First-principles data

BaCdBiH [P4/nmm], on the lattice of BaCdBiF
functional: SevenNet-l3i5 (machine-learned potential)
elastic constant C44: 1.23 GPa
Poisson's ratio (Hill): 0.429
speed of sound (longitudinal, polycrystalline): 2.393 km s⁻¹
transverse sound velocity vt of the polycrystalline aggregate: 0.842 km s⁻¹
Debye temperature from elastic constants: 93.99 K